Computed values

Aurivillius-phase strontium bismuth tantalate (space group Cmc2_1), substitutional iridium impurity at the tantalum site by r2SCAN → distance between Ir and its nearest neighbor O in the +4 charge state 1.82 angstrom, distance of the Ir atom from the lattice site, charge +4 0.08 angstrom, distance between Ir and its nearest neighbor O in the +3 charge state 1.82 angstrom, distance of the Ir atom from the lattice site, charge +3 0.09 angstrom, distance between Ir and its nearest neighbor O in the +2 charge state 1.84 angstrom, distance of the Ir atom from the lattice site, charge +2 0.09 angstrom
hexagonal La2O3 (space group P-3m1), Ir on La's site by r2SCAN → distance between Ir and its nearest neighbor O in the +1 charge state 1.89 angstrom, distance of the Ir atom from the lattice site, charge +1 0.99 angstrom, distance between Ir and its nearest neighbor O in the 0 charge state 1.89 angstrom, distance of the Ir atom from the lattice site, charge 0 1.07 angstrom, distance between Ir and its nearest neighbor O in the -1 charge state 1.98 angstrom, distance of the Ir atom from the lattice site, charge -1 1.18 angstrom
orthorhombic MgZnO2 (space group Pmc2_1), substitutional iridium impurity at the zinc site, chemically ordered alloy by r2SCAN → distance between Ir and its nearest neighbor O in the 0 charge state 2.06 angstrom, distance of the Ir atom from the lattice site, charge 0 0.27 angstrom
Zn2SnO4 (space group P4122), Ir on Sn's site by DD-RSH-CAM → distance between Ir and its nearest neighbor O in the +2 charge state 1.84 angstrom, distance of the Ir atom from the lattice site, charge +2 0.01 angstrom, distance between Ir and its nearest neighbor O in the +1 charge state 1.86 angstrom, distance of the Ir atom from the lattice site, charge +1 0.03 angstrom, distance between Ir and its nearest neighbor O in the 0 charge state 1.97 angstrom, distance of the Ir atom from the lattice site, charge 0 0.05 angstrom